Calculated properties

| Compound | System | Method | Remark | Result |
|---|---|---|---|---|
| a free-standing (101) film of 5 cation layers cut from tetragonal (P42/nmc) HfO2 | indexed on a 3.6 × 3.6 × 5.2 Å cell, with 1 H2O taken up on each face per 45 Å² cell | r²SCAN+rVV10 | not checked against measurements | ⟨M–O⟩ bond length of 3-coordinated surface O atoms 2.16 angstrom; average Bader charge of 3-fold coordinated surface O -1.34 e; ⟨M–O⟩ bond length of 4-coordinated surface O atoms 2.19 angstrom; average Bader charge of 4-fold coordinated surface O -1.33 e; mean surface M–(μ_1-OH) distance 2.00 angstrom; average Bader charge on surface OH species coordinated to 1 metal atom -0.65 e |
| substrate-free Hf0.5Zr0.5O2 film 6 cation layers thick, cut parallel to the (001) plane of the monoclinic P21/c crystal | Hf and Zr on alternating planes, each surface covered with 2 NH3 per 27 Å² cell | r²SCAN+rVV10 | not checked against measurements; sensitive to the arrangement of H | mean cation–O bond length for 3-coordinate O on the lower-vacuum-level side 2.10 angstrom; mean Bader charge on O atoms coordinated by 3 cations on the lower-vacuum-level face -1.31 e; mean cation–O bond length for 4-coordinate O on the lower-vacuum-level side 2.20 angstrom; mean Bader charge on O atoms coordinated by 4 cations on the lower-vacuum-level face -1.35 e; average bond length of 2-fold cation-coordinated OH at the termination with the lower vacuum level 2.15 angstrom; atoms-in-molecules (AIM) charge averaged over OH species bonded to 2 cations on the face with the lower-lying vacuum level -0.72 e |
| a free-standing (011) film of 8 cation layers cut from polar orthorhombic (Pca21) ZrO2 | polar axis c, with 5 H2O taken up on each face per 38 Å² cell | r²SCAN+rVV10 | not checked against measurements | average M–O_3c bond length on the positive polar face 2.09 angstrom; mean QTAIM charge of O with 3 nearest-neighbour cations at the polarisation's positive face -1.31 e; mean bond length ⟨d⟩ between OH and its 1 cation neighbour on the face with positive bound charge 2.13 angstrom; average Bader charge qB of OH attached to 1 cation on the positively polarised face -0.69 e; mean bond distance to the cations for 2-coordinate OH on the positively polarised face 2.18 angstrom; Bader charge averaged over OH species bonded to 2 cations at the surface with positive bound charge -0.71 e |